Computed values

compound & case & method & remark & O K-edge absorption cross section at the 1st of 3 peaks [Mb] & σ_abs at O K-edge peak 2 of 3 [Mb] & O K-edge absorption cross section at the 3rd of 3 peaks [Mb] \\
\hline
amorphous In-Ga-Zn oxide (In:Ga:Zn = 1:4:1) & O atom (neighbours Ga at 1.89 Å (which has 4 O), In at 2.11 Å (5 O), Ga at 2.16 Å (5 O), In at 2.21 Å (6 O)), defect-free, quenched sample 2, 1 eV broadening, energy scale calibrated to ZnO's measured peak & r2SCAN with half a core hole & not checked against measurements; a learned potential made the glass & 0.97 & 1.09 & 0.47 \\